monolayer H-terminated Si(110) (one H per top Si atom) after uptake of a further 3.2 H atoms per nm², surface area of 1.25 nm² per cell | r²SCAN+rVV10 (remark: a rebuilt layer, which a real surface needn't reach) | Bader charge before modification (mean), lifted surface Si bonded to 1 added H 0.67 e | mean q<sub>Bader</sub>(Si) after modification, lifted surface Si bonded to 1 added H atoms 2.07 e
gas-phase dissociative ionization e⁻ + tBuNH2 → (CH3)2CNH2⁺ + CH3 + 2 e⁻, parent molecule: tert-butylamine | ωB97M-V//ωB97X-D3(BJ) | thermochemical threshold at 0 K 8.65 eV
GaMe3 adsorbed on Ge(100)-(2×1), with one OH and one H on each dimer, and every OH on the same side of the row, coverage 0.78 per nm², reacted: split into GaC2H7O (with OH from the surface, on O) and CH3 (on Ge), 1 Ga-C bond opened | rev-vdW-DF2//r²SCAN+rVV10 (remark: not checked against measurements; other products may be lower) | reaction energy for chemisorption from the gas, with reaction at the surface (negative = exothermic) -1.44 eV
hydroxylated α-Al2O3(0001), with 15.3 bridging OH per nm², band of the O-H stretch of OH bonded to two Al and Hf (one mode per cell) at the reacting site after the step O-H* + Hf(OMe)4 → O-Hf(OMe)3* + MeOH, 1.4 nm² cell | rev-vdW-DF2 (remark: not checked against measurements; the product may have lower forms) | surface-normal component of the infrared intensity per cell 2.0 km/mol
oxidation of the Si–Ge bond in Si(OSiH<sub>3</sub>)<sub>2</sub>(GeH<sub>3</sub>)-GeH<sub>3</sub> (a cluster model of native-oxide-covered SiGe) by aqueous H<sub>2</sub>O<sub>2</sub>, 1 M etchant, +3 explicit H2O, multi-step oxidation | PBE0-D3(BJ)/SMD//B3LYP-D4 (remark: this method missed its lab check; the change with temperature is unreliable; ωB97M-V's barriers for Ge and SiGe are far above those from measured etch rates) | log₁₀(k<sub>TST</sub>/s⁻¹) per bond (80 °C, [etchant] = 1 M) -2.1
the gas-phase ion-pair formation e⁻ + VOCl2 → VCl2⁺ + O⁻ + e⁻ | PBE0-D3(BJ)//ωB97X-D3(BJ) (remark: not checked against measurements) | thermochemical threshold at 0 K 13.18 eV
Cl⁺ fragment ion production via e⁻ + HfCl<sub>4</sub>(OH<sub>2</sub>) → HfCl<sub>3</sub>(OH<sub>2</sub>) + Cl⁺ + 2e⁻ in the gas phase | r²SCAN-D4//ωB97X-D3(BJ) (remark: not checked against measurements) | thermochemical threshold at 0 K 18.18 eV
a-Ru<sub>50</sub>Ta<sub>50</sub>, non-spin-polarized DFT, bonding tolerance of 0.45 Å on the covalent radii sum | DFT-r2SCAN (remark: a learned potential made the glass) | mean Ru-Ru coordination number 4.97 | average CN of Ta around Ru 7.19 | average CN of Ru around Ta 7.19 | mean Ta-Ta coordination number 6.87
Al(CH<sub>3</sub>)<sub>2</sub>Cl···HCOOH precursor complex on the gas-phase protolysis pathway to Al(HCOO)(CH<sub>3</sub>)<sub>2</sub> + HCl, spin multiplicity 1 | PBE0-D3(BJ)//ωB97X-D3(BJ) (remark: not checked against measurements) | enthalpy relative to the separated reactants at 298 K -114.3 kJ mol⁻¹
bare Ir(111), Co atom (bonded to 7 C, and to 2 Ir of the surface) of intact adsorbed CoCp(CO)2, coverage 0.98 per nm² | RPBE ΔSCF on r²SCAN+rVV10 geometries (remark: not checked against measurements; partly dissociated, with a bond stretched by over 18%; at best metastable, as a reacted form is lower; less sure for a transition metal in a compound) | core-level Co 2p3/2 binding-energy shift (relative to Co bonded to 7 C in gaseous CoCp(CO)2, after adding the adsorbate-free surface's work function) -2.11 eV
CH<sub>3</sub>OH* on Si-terminated PtSi(011) (setting with b < a < c) | rev-vdW-DF2 (remark: this method missed its lab check on binding energies) | harmonic-oscillator adsorption free energy at 10 Pa, 200 °C 0.41 eV | harmonic-oscillator adsorption free energy at 10 Pa, 300 °C 0.64 eV | harmonic-oscillator adsorption free energy at 10 Pa, 400 °C 0.88 eV
(NH<sub>2</sub> + H)/AlN(10-10) at full coverage (one NH<sub>2</sub> atop each surface Al, one H atop each surface N), band of the symmetric C-H stretch of CH3 bonded to N (5 modes per cell) at the reacting site after the step N-H* + Hf(NMe2)4 → N-Hf(NMe2)3* + HNMe2, in-plane cell area of 0.9 nm² | rev-vdW-DF2 (remark: not checked against measurements; the product may have lower forms) | surface-normal component of the infrared intensity per cell 72 km/mol
the reaction NH3* → NH2* + H* on Ru(0001) precovered with 1.9 (EtCp) per nm², 1.59 nm² cell | rev-vdW-DF2 | N-H bond length in the transition state (breaking bond) 1.55 Å | magnitude of the imaginary vibrational wavenumber at the saddle point, slab kept rigid 1168 cm⁻¹ | Bader charge on the adsorbate in the transition state (net) -0.30 e | ZPE(TS) − ZPE(reactant state) -0.26 eV
InP (F-43m) with Ge replacing 3.12% of the P atoms (6.1×10²⁰ cm⁻³), periodic impurity array (q = 0), undoped r2SCAN+rVV10 latt. params., w/o SOC | HSE06 on r²SCAN geometries (remark: not checked against measurements) | impurity scattering potential for holes (rms matrix element times cell volume) at q = 0.53 Å⁻¹ and 0.23 eV from the valence band edge 140 eV Å³
pristine W(100), one impact of a neutral 15 eV He atom, incident along the normal, on a line that passes 0.19 Å from W 1.5 Å below the top and 0.21 Å from W 4.7 Å below the top, slab at 0 K, at the moment of the greatest force on the projectile | PBEsol on r²SCAN geometries (remark: not checked against measurements; one trajectory, not a mean) | potential energy relative to the slab at rest and the projectile at infinity 13.45 eV
phosphorus at the Σ9 (114)[1-10] symmetric tilt grain boundary in bcc molybdenum, areal solute density 1/0.84 nm⁻² | RPBE (remark: the same calculation in r2SCAN missed its lab check) | E<sub>seg</sub>,min (from a bulk Mo substitutional site, negative if bound) -1.92 eV
amorphous indium gallium zinc oxide with an atomic ratio of In:Ga:Zn = 4:2:3, O atom (bonded to 3 In and 1 Zn; 3.31 Å from the defect) at interstitial H (charge +1; as a hydroxyl; nearest metals In at 2.6 Å, In at 2.7 Å, Zn at 2.9 Å, In at 3.2 Å and In at 3.3 Å) | LAK on r²SCAN geometries (remark: such values missed their lab check; a learned potential made the glass) | electric quadrupole coupling constant C_Q of the O-17 nucleus 2.20 MHz
unsupported 8-cation-layer Hf<sub>0.5</sub>Zr<sub>0.5</sub>O<sub>2</sub> (110) slab cleaved from the monoclinic P21/c phase, ordering: alternating Hf/Zr planes, biaxial strain: -3%, adsorbates: none | r²SCAN+rVV10 (remark: not checked against measurements) | average bond length of 2-fold coordinated O at the surface with the lower vacuum level 1.98 Å | mean Bader charge on O atoms coordinated by 2 cations on the lower-vacuum-level face -1.24 e | average bond length of 3-fold coordinated O at the surface with the lower vacuum level 2.08 Å | mean Bader charge on O atoms coordinated by 3 cations on the lower-vacuum-level face -1.30 e
a-InGaZnO<sub>4</sub>, O atom (bonded to 2 In, 1 Ga and 1 Zn; 3.21 Å from the defect) at an O vacancy holding one H (charge +1; as H on metal; the missing O was bonded to 2 Ga and 1 Zn; nearest metals Zn at 2.2 Å, Ga at 2.2 Å, Ga at 2.4 Å, Zn at 2.8 Å and Ga at 3.2 Å) | DFT-r2SCAN (remark: such values missed their lab check; a learned potential made the glass) | electric quadrupole coupling constant C_Q of the O-17 nucleus 2.18 MHz | EFG asymmetry parameter η 0.49
amorphous In-Zn mixed oxide with a molar In-to-Zn ratio of 1:1, In atom (bonded to 6 O; 3.94 Å from the defect) at an O vacancy (charge 0; the missing O was bonded to 3 In and 1 Zn; nearest metals Zn at 1.9 Å, In at 2.1 Å, In at 2.2 Å, In at 2.7 Å and Zn at 3.3 Å) | DFT-r2SCAN (remark: not checked against measurements; a learned potential made the glass; the structure isn't a minimum in HSE06; it may ionize in a larger cell; with the core hole its sign may differ) | ΔE<sub>B</sub>(In 1s, initial state) with respect to the pristine-film In average -0.06 eV | initial-state contribution to the In 1s binding energy shift, referenced to the same atom with no defect present 0.08 eV
adsorbate-free Si(001)-(2×1), reaction H2O(g) → OH* + H* (dissociative adsorption) at the two atoms of one dimer (bare Ge and bare Ge), A = 2.36 nm² per surface cell | rev-vdW-DF2//r²SCAN+rVV10 (remark: not checked against measurements; the adsorbed state is at another site) | ΔE<sub>ads</sub> before reaction (negative if bound) -0.77 eV
bare TiN(111), ending in Ti, surface N atom (bonded to 6 Ti; 1.1 Å below the surface's top heavy atom; one of 12 alike) | PBEsol ΔSCF on r²SCAN+rVV10 geometries (remark: its lab check passed, but had no case like this) | N 1s XPS peak position on a Fermi-referenced binding-energy scale calibrated with one measured line 397.69 eV | nitrogen 1s core-electron binding energy shift (ΔCEBE) from the same level in the substrate 0.25 eV
Si<sub>2</sub>N<sub>2</sub>O (amorphous), one Kr atom | rev-vdW-DF2 on r²SCAN+rVV10 geometries (remark: not checked against measurements; a learned potential made the glass; in some cells counted from a lower form of the glass) | E<sub>sol</sub> (most stable site, vs. free gas, < 0 if bound, median of 5 cells) 0.67 eV
Pca2₁ ZrO<sub>2</sub> with 6.25% Sc on cation sites and 3.12% F on anion sites, σ = 0, Zr<sub>30</sub>Sc<sub>2</sub>O<sub>62</sub>F<sub>2</sub> SQS (one configuration), homogeneous P reversal through P4_2/nmc | r²SCAN+rVV10 (remark: not checked against measurements) | activation barrier for ferroelectric switching 46.5 meV per formula unit | total energy change on polarization reversal with the dopant configuration frozen 7.2 meV per formula unit | P<sub>s</sub> along c (ΔP/2) 50.9 μC/cm2